Computed values

We ran r2SCAN on La on Zr's site in a stack of orthorhombic Hf0.5Zr0.5O2 between TiN(111) electrodes with 5.6 more O per nm² (5.2 Å from the electrode's outer plane at interface 1, in the orthorhombic Hf0.5Zr0.5O2, at a site bonded to 7 O, 6.3×10¹³ per cm²) (remark: one site in one model) and found that its number of electrons the electrode gains from the defect, from Bader analysis is -0.40, its Bader partial charge of La is 2.08 e and its length of the shortest bond formed by the La atom, with O is 2.31 Å.
When substitutional Mg_Hf in a Mo(110)/m-HfO2(010)/Mo(110) stack with 5.6 excess O atoms per nm² (in monoclinic HfO2, 3.2 Å from the outermost electrode layer at interface 1, site with 7 O nearest neighbours, areal density 9.4×10¹³ cm⁻²) is calculated with HSE06 (remark: one site in one model), the number of electrons the electrode gains from the defect, from Bader analysis is -0.74 and the Bader partial charge of Mg is 1.77 e.
When W on Si's site in a stack of amorphous SiO2 between W(110) electrodes with 1.8 more O per nm² (2.2 Å from the electrode's outer plane at interface 1, at a site bonded to 4 O, 8.8×10¹³ per cm²) is calculated with r2SCAN (remark: one site in one model; the defect moves or rebonds away from this site; includes another atom's leaving its site; unstable Bader basins), the number of electrons the electrode gains from the defect, from Bader analysis is -0.10 and the Bader partial charge of W is 1.87 e.
We ran r2SCAN on Si on Al's site in a stack of amorphous Al2O3 between Mo(110) electrodes (3.1 Å from the electrode's outer plane at interface 1, in the amorphous Al2O3, at a site bonded to 4 O, 8.9×10¹³ per cm²) (remark: one site in one model) and found that its number of electrons the electrode gains from the defect, from Bader analysis is 0.37, its length of the shortest bond formed by the Si atom, with O is 1.61 Å and its Bader partial charge of Si is 3.32 e.